Simulation summary

Formula & Symmetry & Case & Functional & Remark & Result \\
\hline
Si(100)-2×1 surface saturated with H–Si–Si–OH dimers, all oriented the same way within a row & - & surface Si atom (bonded to O and 2 Si, and to O of the adsorbate; 1.5 Å below the adsorbate-free surface's top heavy atom) beside reacted COS (inserted into a surface Si-Si bond), areal coverage of 0.85 per square nanometer & r²SCAN ΔSCF on r²SCAN+rVV10 geometries & its lab check passed, but had no case like this; the surface is metastable, as it has a lower form; other products may be lower & core-level Si 2p3/2 binding energy (from the vacuum level of the adsorbate-free surface, calibrated to one measured line) 105.42 eV; core-level Si 2p3/2 binding-energy shift (relative to the substrate's own line) 1.85 eV; initial-state part of the Si 2p3/2 shift (relative to the substrate's own line) 1.13 eV; final-state (screening) part of the Si 2p3/2 shift (relative to the substrate's own line) 0.72 eV \\
amorphous Ga-Zn oxide (Ga:Zn = 1:5) & - & O atom (bonded to 4 Zn; to 5 Zn without the defect; 3.25 Å from the defect) at an O vacancy with one H 2.4 Å away (charge -1; as H on metal; the missing O was bonded to 4 Zn; the metals nearest to the vacant site are Zn at 1.6 Å, Zn at 1.6 Å, Zn at 1.8 Å, Zn at 2.3 Å and Zn at 3.2 Å) & r²SCAN & such values missed their lab check; a learned potential made the glass; the structure isn't a minimum in HSE06; it may ionize in a larger cell; metals trap two of the electrons, and in HSE06 such forms are almost never as stable as charge +1; the sign means little, as η is near 1 & quadrupole coupling C_Q of ¹⁷O 2.28 MHz; field-gradient asymmetry η 0.98 \\
bare monoclinic HfO2(-111) & - & reaction Si2H6 → SiH3* + SiH3* (dissociative adsorption), 1.31 nm² cell & RPBE//r²SCAN+rVV10 & not checked against measurements & adsorption energy before reaction (negative if bound) 0.41 eV; reaction energy (from the separated reactants to the product) -0.02 eV \\
molybdenum substituted for silicon at the coincidence interface between silicon-terminated CoSi2(111) and nitrogen-terminated WC-structured TaN(0001) & - & substitutional solute on the Si sublattice at 2.3 Å from the interfacial plane, 0.86 nm² per solute, 7:12 supercell matching, rotation 10.9°, in-plane strain in TaN of -2.2% and -2.2% & r²SCAN & not checked against measurements; an idealized interface, with no sites tried inside the TaN; a lower structure may exist; the clean interface may be only metastable & segregation energy from a substitutional site in bulk CoSi2 (negative if bound) 0.15 eV \\
Ti(0001) with 3.4 Cl per nm² on its terrace & - & etch step *TiCl3 + *Cl → TiCl4(g) (the Ti is an adatom, and takes Cl from the terrace), 1.19 nm² cell & r²SCAN+rVV10 & r2SCAN+rVV10's magnetism here may be an artefact; the saddle covers only part of the step & Ti-Cl distance at the transition state (a bond that the reaction forms) 4.08 Å; Ti-Cl distance at the transition state (a bond that the reaction breaks, shortest of 3) 2.40 Å; Ti-Cl distance at the transition state (a bond that the reaction breaks, longest of 3) 2.98 Å; lower bound on the transition state's imaginary frequency 114 cm-1 \\
amorphous Ga2O3 & - & O atom (bonded to 4 Ga at 1.84 to 2.10 Å), defect-free, quenched sample 6 & r²SCAN with semicore states & such values missed their lab check; a learned potential made the glass & quadrupole coupling C_Q of ¹⁷O -2.92 MHz \\
dissociation of adsorbed H2 into 2 H adatoms on Ru(0001) with CO preadsorbed at 5.9 nm⁻² & - & slab area 1.02 × 10⁻¹⁴ cm² per cell & r²SCAN+rVV10//rev-vdW-DF2 & not checked against measurements & reaction energy (each species adsorbed separately) -0.72 eV \\
trigonal Ni2Al3 & P-3m1 & Ir diffusion via vacancies, Ni-site substitutional–vacancy pair, vacancy also on the Ni site & r²SCAN & - & Bader charge of Ir (in the lowest state) -4.65 e; magnetic moment of Ir (in the lowest state) 0 μB; relaxation volume (in the lowest state) 4.9 Å³; shortest Ir-Al distance (in the lowest state) 2.44 Å; shortest Ir-Ni distance (in the lowest state) 2.74 Å \\
MgO & - & N–N defect pair (N_O–N_O), charge +2, spin 1, approx. D2h & DD-PBE0 on HSE06 geometries & - & net spin on all the Mg atoms 0.18 electrons; net spin on all the N atoms 1.71 electrons; net spin on all the O atoms 0.11 electrons \\
bixbyite In2O3 & - & F–Mg defect pair (F_i–Mg_In), charge -1, spin 1/2, on the In site with 6 O at a mean 2.18 Å, about C1 symmetry, nucleus: In with 5 O at 2.12 to 2.20 Å and 1 F at 2.13 Å, 3.11 Å from the atom with the most spin & HSE06 & a lower, rearranged state exists & quadrupole coupling eQVzz/h of ¹¹⁵In 230 MHz; field-gradient asymmetry η 0.16; net spin on the atom (in its Voronoi cell) -0.002 electrons; net s spin on the atom (in its PAW sphere) -0.001 electrons; net p spin on the atom (in its PAW sphere) -0.001 electrons \\
Ge(111), with one H on each top Ge atom & - & etch step (*Ge)3GeH + MeOH(g) → (*Ge)3Ge(OCH3) + H2(g) (MeOH replacing H), 1.25 nm² cell & r²SCAN+rVV10 & this method missed its lab check on barriers & activation barrier (from the adsorbed state) 1.64 eV; transition-state energy (relative to the separated reactants) 1.43 eV; reverse barrier (from the adsorbed products) 1.62 eV; overall barrier (largest rise from any state to a later one, desorption included) 1.64 eV \\
am-InGaZnO4 & - & O atom (bonded to 1 In, 1 Ga and 2 Zn; 3.56 Å from the defect) at an O vacancy (charge +2; the missing O was bonded to 1 In, 1 Ga and 2 Zn; nearest metals Zn at 1.9 Å, Ga at 2.0 Å, Zn at 2.4 Å, In at 2.5 Å and Ga at 3.2 Å) & r²SCAN & not checked against measurements; a learned potential made the glass; without the cell's charged background, about 0.2 eV higher per unit of positive charge; with the core hole its sign may differ & initial-state O 1s binding-energy shift (relative to its element's mean in the defect-free film) -0.13 eV; initial-state O 1s binding-energy shift (relative to the same atom without the defect) 0.09 eV \\
amorphous indium gallium zinc oxide with an atomic ratio of In:Ga:Zn = 3:2:1 & - & In atom (neighbours O at 2.05, 2.15, 2.35 and 2.47 Å; H at 1.69 Å; nearest metal Ga at 3.12 Å; 1.69 Å from the defect) at an O vacancy holding one H (charge -1; as H on metal; the missing O was bonded to 2 In and 2 Ga; nearest metals Ga at 1.6 Å, Ga at 1.7 Å, In at 2.5 Å, In at 2.9 Å and In at 3.5 Å) & LAK ΔSCF on r²SCAN geometries & not checked against measurements; a learned potential made the glass; metals trap two of the electrons, and in HSE06 such forms are almost never as stable as charge +1; includes a lasting rearrangement of the glass; without the cell's charged background, about 0.2 eV higher per unit of positive charge & core-level In 3d binding-energy shift (relative to its element's mean in the defect-free film) -0.09 eV \\
gaseous isopropanol (iPrOH) & - & C atom (bonded to 3 H and C; one of 2 alike), gas phase, single molecule & CCSD(T) with a fixed core hole on r²SCAN+rVV10 geometries & - & core-level C 1s binding-energy shift (relative to C bonded to 4 H in gaseous CH4) -0.27 eV \\
antipolar orthorhombic (Pbca) HfO2 with Y on 12.5% of the cation sites and compensating vacancies on 3.12% of the O sites, the dopants filling adjacent cation planes in turn normal to the polar phase's b axis & - & Hf28Y4O62 periodic cell, no epitaxial constraint, relaxed lattice & HSE06 on r²SCAN+rVV10 geometries & not checked against measurements & highest filled level relative to the polar Pca21 phase's (aligned at the anions) -0.05 eV; lowest empty level relative to the polar Pca21 phase's (aligned at the anions) 0.14 eV \\
amorphous In-Ga-Zn oxide (In:Ga:Zn = 2:1:3) & - & Zn atom (bonded to 4 O; 2.10 Å from the defect) at an O vacancy (charge +2; the missing O was bonded to 2 In and 2 Zn; nearest metals Zn at 2.1 Å, In at 2.3 Å, In at 2.3 Å, Zn at 2.4 Å and Zn at 3.5 Å) & r²SCAN & not checked against measurements; a learned potential made the glass; without the cell's charged background, about 0.2 eV higher per unit of positive charge; with the core hole its sign may differ & initial-state Zn 1s binding-energy shift (relative to its element's mean in the defect-free film) 0.15 eV; initial-state Zn 1s binding-energy shift (relative to the same atom without the defect) 0.35 eV \\
HfO2/SiO2 on Si0.75Ge0.25(001) strained to Si & - & O vacancy with added 2 F (charge 0; 0.2 Å into the Si0.75Ge0.25 from the Si0.75Ge0.25/SiO2 interface at the channel's upper face; nearest its centre are Si at 1.0 Å, F at 1.4 Å and O at 1.7 Å) in a stack & PBEsol on HSE06 geometries & atoms' shifts narrowly missed their lab check; one small model of the interface; the alloy is an ordered stand-in & initial-state Si 2p binding-energy shift caused by the defect (one atom 1.0 Å from the defect's centre) 0.25 eV; initial-state O 1s binding-energy shift caused by the defect (one atom 1.7 Å from the defect's centre) -0.01 eV; initial-state Ge 2p binding-energy shift caused by the defect (one atom 2.5 Å from the defect's centre) -0.02 eV; initial-state Si 2p binding-energy shift caused by the defect (one atom 2.6 Å from the defect's centre) -0.04 eV; initial-state Si 2p binding-energy shift caused by the defect (one atom 3.0 Å from the defect's centre) 0.41 eV; initial-state Si 2p binding-energy shift caused by the defect (one atom 3.3 Å from the defect's centre) 0.02 eV \\
complex formation equilibrium [Rh(H2O)6]³⁺ + C2H7NO ⇄ [Rh(C2H7NO)(H2O)4]³⁺ + 2 H2O in aqueous medium & - & ligand, in any protonation state: ethanolamine & PBE0-D3(BJ)/SMD//B3LYP-D4 with no outer waters & the same calculation in ωB97M-V/SMD missed its lab check; the method's mean absolute error on like measurements is 10.0 log units; a structure keeps a stray imaginary mode & log10 of the binding constant at 25 °C 19.3 \\
elementary step CH2OH* + * → CHOH* + H* on NiAl(100) with Al termination & - & - & rev-vdW-DF2 & - & C-H distance in the transition state (breaking bond) 2.02 Å; magnitude of the transition state's imaginary frequency (rigid slab) 428 cm-1; net Bader charge on the adsorbate in the transition state -1.06 e; zero-point correction to the forward barrier -0.17 eV \\
monolayer MoS2, with one top S in 16 missing & - & etch step COF2(g) → COF (near the surface, with no covalent bond to it) + F (on 3 Mo) (COF2 breaking its C-F bond), 1.40 nm² cell & r²SCAN+rVV10 & not checked against measurements & adsorption energy before reaction (negative if bound) -0.27 eV; reaction energy (from the separated reactants to the product) 0.76 eV \\
the reaction Si3H8* → SiH3SiHSiH3* + H* on Si-terminated PtSi(011) (axes b < a < c) precovered with 6.3 Cl per nm² & - & 1.58 nm² cell & optB88-vdW//rev-vdW-DF2 & the same calculation in rev-vdW-DF2 missed its lab check on clean surfaces' barriers; the surface itself rearranges; it binds differently on the clean surface & energy of the transition state less that on the clean surface, both relative to the gas 0.72 eV \\
In replacing As near the interface of HfO2 on In-terminated InAs(001) & - & 1.1 Å into the InAs from interface 2, the lower cation-terminated (001) face of InAs against HfO2, at a site bonded to 4 In & TASK & one site in one model; includes a wider rearrangement of the stack; not converged with the cell's size; the same calculation in HSE06 missed its lab check & effective correlation energy U (charge +3) -0.81 eV \\
cubic GaAs & F-43m & substitutional Ga on the As site at the As core of a Lomer dislocation, Burgers vector 1/2⟨110⟩, line along ⟨110⟩, glide plane (001), core structure: 5/7 ring, one defect per 16.0 Å of line & r²SCAN & this method missed its lab check in Si; may be much too strong, as the cell's other dislocations add to the shear; the crystal between the cell's cores is strongly sheared & binding energy to the dislocation (positive if they attract, charge 0) 1.03 eV \\
the gas-phase ligand exchange TaH(CH3)2Cl2 + AlH3 → TaH2(CH3)Cl2 + AlH2(CH3) & - & - & ωB97M-V//ωB97X-D3(BJ) & not checked against measurements & transition-state enthalpy at 298 K (relative to the separated reactants, singlet path, step 2 of 2) -40.1 kJ/mol \\